rhombohedral MgCdSSe in No. 160, -2.25% isotropic strain within the (0001) plane
functional: r²SCAN
strain normal to the (0001) plane: 1.851 %

rhombohedral MgCN₂ in No. 166, +2% isotropic strain within the (0001) plane
functional: r²SCAN
strain normal to the (0001) plane: -0.581 %

rhombohedral ordered Sc₀.₂₅Al₀.₇₅N in No. 160, -0.75% isotropic strain within the (0001) plane
functional: r²SCAN
strain normal to the (0001) plane: 0.316 %

trigonal CrGa₂S₄ in No. 164, +0.75% isotropic strain within the (0001) plane
functional: r2SCAN+rVV10
strain normal to the (0001) plane: -0.435 %

trigonal W₂Ti₂S₇Se in No. 156, +3% isotropic strain within the (0001) plane
functional: r2SCAN+D3(BJ)
strain normal to the (0001) plane: -1.008 %

ScIn2N3 in P-3m1, -1.5% biaxial strain in the (0001) plane
functional: r²SCAN
strain normal to the (0001) plane: 0.790 %

trigonal ordered MgS₀.₅Te₀.₅ in No. 156, +0.75% isotropic strain within the (0001) plane
functional: r²SCAN
strain normal to the (0001) plane: -0.629 %

trigonal GaAlSeS in No. 156, -1% isotropic strain within the (0001) plane
functional: r2SCAN+D3(BJ)
strain normal to the (0001) plane: 0.663 %